Crystal & Space group & System & Functional & Result \\
\hline
CaPbF4 & R-3m & - & DFT-PBEsol & lowest optical phonon at the zone centre (negative if imaginary) 87.19 cm⁻¹; mean electronic relative permittivity 2.895; long-wavelength refractive index (mean over directions) 1.701; birefringence (extraordinary less ordinary index) -0.006 \\
InAgRb$_2$Cl$_6$ double perovskite & - & - & DFT-PBEsol & lowest optical phonon at the zone centre (negative if imaginary) -45.45 cm⁻¹; birefringence (extraordinary less ordinary index) 0.000 \\
MnLiC$_2$O$_6$ & #155 & - & PET-OMat-S (machine-learned potential) & lowest optical phonon at the zone centre (negative if imaginary) -224.1 cm⁻¹ \\
BiMg$_3$PAs$_2$ & #187 & - & DFT (r2SCAN) & lowest optical phonon at the zone centre (negative if imaginary) 26.20 cm⁻¹ \\
Bi$_2$Mo$_3$Zr$_3$ & #155 & - & PET-MAD-S 1.6 (machine-learned potential) & lowest optical phonon at the zone centre (negative if imaginary) 80.82 cm⁻¹ \\
Ga3PBiSb & Cm & - & MACE-MPA-0 (machine-learned potential) & lowest optical phonon at the zone centre (negative if imaginary) 51.09 cm⁻¹ \\
Sb2Te3 & R-3m & at 8 GPa & PBE+D3 & lowest optical phonon at the zone centre (negative if imaginary) 73.49 cm⁻¹ \\
paraelectric NbLiO$_3$ & #167 & - & SevenNet-0 (machine-learned potential) & lowest optical phonon at the zone centre (negative if imaginary) -206.9 cm⁻¹ \\
AlPbLi$_2$ & #123 & - & PET-OMAD-S (machine-learned potential) & lowest optical phonon at the zone centre (negative if imaginary) -66.46 cm⁻¹ \\
CaF2-type CoSi$_2$ & - & - & PET-OMat-S (machine-learned potential) & lowest optical phonon at the zone centre (negative if imaginary) 318.7 cm⁻¹ \\
HgS & P63mc & +2.25% biaxial strain in the (0001) plane & DFT (r2SCAN) & lowest optical phonon at the zone centre (negative if imaginary) 17.42 cm⁻¹ \\
FeCo$_3$ & #221 & - & PW91 & lowest optical phonon at the zone centre (negative if imaginary) 186.6 cm⁻¹ \\
CoPtAl2 & P4/mmm & - & PET-OMat-S (machine-learned potential) & lowest optical phonon at the zone centre (negative if imaginary) 120.5 cm⁻¹ \\
Zn4S2SeTe & R3m & - & Stillinger-Weber (force field) & lowest optical phonon at the zone centre (negative if imaginary) 53.85 cm⁻¹ \\
OsCrW$_2$O$_{12}$ & #44 & - & PET-OMat-S (machine-learned potential) & lowest optical phonon at the zone centre (negative if imaginary) 34.58 cm⁻¹ \\
ZnCd3Te4 & P-43m & - & MACE-MPA-0 (machine-learned potential) & lowest optical phonon at the zone centre (negative if imaginary) 32.65 cm⁻¹ \\
Sn2CSi5 & Cm & - & MACE-MPA-0 (machine-learned potential) & lowest optical phonon at the zone centre (negative if imaginary) 62.93 cm⁻¹ \\
Ge$_{11}$Si & #156 & - & DFT-PBE & lowest optical phonon at the zone centre (negative if imaginary) 39.26 cm⁻¹ \\
ordered PbS$_{0.5}$Se$_{0.5}$ & #166 & - & DFT (LDA) & lowest optical phonon at the zone centre (negative if imaginary) 59.44 cm⁻¹ \\
ordered Mg$_{0.5}$Zn$_{0.5}$O & #160 & -1.6% biaxial strain in the (0001) plane & DFT-PBEsol & lowest optical phonon at the zone centre (negative if imaginary) 109.3 cm⁻¹; mean electronic relative permittivity 3.827 \\
HgBaF$_2$Cl$_2$ & #166 & - & PET-MAD-S 1.6+D3(BJ) (machine-learned potential) & lowest optical phonon at the zone centre (negative if imaginary) -100.7 cm⁻¹ \\
γ-CuBr & F-43m & +1% biaxial strain in the (001) plane & rev-vdW-DF2 & lowest optical phonon at the zone centre (negative if imaginary) 126.8 cm⁻¹ \\
AlSc$_2$N$_3$ & #139 & - & DFT (LDA) & lowest optical phonon at the zone centre (negative if imaginary) 151.2 cm⁻¹ \\
PtTaGe & #129 & - & MACE-MPA-0 (machine-learned potential) & lowest optical phonon at the zone centre (negative if imaginary) 40.39 cm⁻¹ \\
HgZn5S6 & Pm & - & PET-OMat-S (machine-learned potential) & lowest optical phonon at the zone centre (negative if imaginary) 32.11 cm⁻¹ \\
rutile SnO$_2$ & - & at 12 GPa & MACE-MPA-0+D3(BJ) (machine-learned potential) & lowest optical phonon at the zone centre (negative if imaginary) -34.42 cm⁻¹ \\
Cd$_3$S$_2$Se & #156 & - & DFT-PBE & lowest optical phonon at the zone centre (negative if imaginary) 31.17 cm⁻¹ \\
rhombohedral Sb & - & +2.4% biaxial strain in the (0001) plane, other dimensions held & PET-OMat-S (machine-learned potential) & lowest optical phonon at the zone centre (negative if imaginary) 116.0 cm⁻¹ \\
SrCl$_2$ & #58 & - & DFT (r2SCAN) & lowest optical phonon at the zone centre (negative if imaginary) 43.07 cm⁻¹ \\
Ge$_2$NI & #31 & - & DFT (LDA) & lowest optical phonon at the zone centre (negative if imaginary) 56.07 cm⁻¹ \\
Al$_2$PN & #115 & at 2 GPa & DFT-PBE & lowest optical phonon at the zone centre (negative if imaginary) 211.9 cm⁻¹ \\
orthorhombic tridymite (SiO$_2$) & #20 & -1% biaxial strain in the (001) plane & PET-OMAD-S (machine-learned potential) & lowest optical phonon at the zone centre (negative if imaginary) 39.92 cm⁻¹ \\